DFT results

Zr3W2 (I4/mmm) (-1.6% uniaxial strain along [001]) was studied in MACE-MPA-0 (machine-learned potential), where its energy relative to the unstrained cell equals 1.534 meV/atom and its uniaxial stress, positive in tension equals -1.469 GPa. CsRbV2N4 (cesium rubidium vanadium nitride) (F-43m) (-2.4% (001) biaxial strain) was studied in MS-PBEl, where its energy relative to the unstrained cell equals 8.646 meV/atom and its mean in-plane stress, positive in tension equals -2.981 GPa. Within PET-MAD-S 1.6 (machine-learned potential), Zn2Hg2S3Te (R3m) (+1% equibiaxial strain in (11-20), other strain components zero) is found to have an energy relative to the unstrained cell of 2.086 meV/atom and a mean in-plane stress, positive in tension of 1.314 GPa. Within MS0, BC8 Si (uniaxial [001] strain of +1.2%) is found to have an energy relative to the unstrained cell of 1.484 meV/atom and a uniaxial stress, positive in tension of 2.272 GPa.